Sr2InBi5 in Cmmm, #65 (+4.5% shear strain between [100] and [010]) was studied in hybrid DFT (HSE06), where its DOS within ~0.2 eV of EF equals 0.434 states/eV per atom and its shearing stress equals 1.348 GPa.
CoNi2InSb in P3m1, #156 was studied in DFT-PBEsol, where its DOS within ~0.2 eV of EF equals 0.774 states/eV per atom, its GH equals 56.26 GPa, its aggregate Young's modulus Y (VRH) equals 149.7 GPa, its elastic constant C11 equals 237.6 GPa, its elastic constant C12 equals 151.0 GPa and its elastic constant C13 equals 75.43 GPa.
Within DFT (LDA), CoAl5 in P4/mmm, #123 is found to have a DOS within ~0.2 eV of EF of 0.417 states/eV per atom.
ordered W1.5Mo0.5Si in Fmm2, #42 (+2% uniaxial strain along [100]) was studied in MS2, where its DOS within ~0.2 eV of EF equals 0.623 states/eV per atom.